Computed values

Q: What does OFR2 give for orthorhombic Co3Ir [Imm2, orthorhombic] (+1.6% biaxial strain in the (001) plane)?
A: The density of states within about 0.2 eV of the Fermi level is 0.949 states/eV per atom, the mean Fermi velocity is 3.043 10⁵ m/s, the spin polarisation near the Fermi level is -40.01 % and the largest spin moment on one atom is 1.744 μB.

Q: What does HSE06 give for tetragonal Cu3Pt2 [I4/mmm, tetragonal]?
A: The lowest optical phonon at the zone centre (negative if imaginary) is 73.77 cm⁻¹.

Task: estimate the HSE06 result for trigonal Mo5SSe4Te5 [P3m1, trigonal].
Answer: theoretical band gap 0.0 eV

Q: What does r²SCAN give for CaAl2S4 [I422] (+0.8% uniaxial strain along [100]) (remark: doubtful)?
A: The electron effective mass is 0.56 m_e.

Q: What does PET-MAD-S 1.6 (machine-learned potential) give for tetragonal BeLi2Se4Sn [I-4, tetragonal] (at 1.5 GPa)?
A: The volume is 22 Å³/atom.

Q: What does r²SCAN+SOC give for cubic F6SrV [Fm-3m, cubic] (on the lattice of SrMoF6)?
A: The density of states within about 0.2 eV of the Fermi level is 1.008 states/eV per atom, the largest spin moment on one atom is 1.004 μB and the largest orbital moment on one atom, in size is 0.125 μB.

Q: What does PBEsol give for WMo3N4 [C2/m] (+1% uniaxial strain along [001])?
A: The density of states within about 0.2 eV of the Fermi level is 0.440 states/eV per atom, the energy relative to the unstrained cell is 1.510 meV/atom and the uniaxial stress, positive in tension is 5.098 GPa.

Q: What does rev-vdW-DF2 give for hexagonal Bi2In [P6/mmm, hexagonal]?
A: The density of states within about 0.2 eV of the Fermi level is 0.519 states/eV per atom.

Q: What does LDA give for CoNiAs [Pnma] (remark: doubtful: it includes the strain energy of another functional's geometry)?
A: The formation energy is -0.2 eV/atom.

Q: What does PBEsol give for TaCo4Ge6 [I-42m]?
A: The formation energy is -0.2 eV/atom.

Q: What does PBEsol+DMFT give for rhombohedral AlBr6Ti [R-3, rhombohedral]?
A: The largest lasting moment of a d shell in the paramagnet is 1.004 μB and the largest instantaneous moment of a d shell is 1.452 μB.

Task: estimate the r²SCAN result for cubic GaMnPd2 [Fm-3m, cubic] (at 10 GPa).
Answer: volume 14 Å³/atom

Task: estimate the PBEsol result for hexagonal AlCoMg2 [P6_3/mmc, hexagonal].
Answer: theoretical band gap 0.0 eV

Q: What does HSE06 give for B2 MgLa [Pm-3m]?
A: The bulk modulus is 34 GPa.

Q: What does LDA give for RuFeIr4 [Pmmm]?
A: The density of states within about 0.2 eV of the Fermi level is 1.003 states/eV per atom, the spin polarisation near the Fermi level is -1.66 %, the largest spin moment on one atom is 1.527 μB and the orbital moment of the most magnetic element is 0.087 μB.

Task: estimate the PBEsol result for trigonal Hg5S3Se3Zn [P3m1, trigonal].
Answer: formation energy -0.3 eV/atom